Computed values

Formula; Symmetry; Theory; ε2 at 3 eV excluding the intraband (Drude) term; ε2 at 5 eV excluding the intraband (Drude) term
cubic Pd₁₆Se₇; I4̄3m, cubic; r2SCAN; 11; 7.0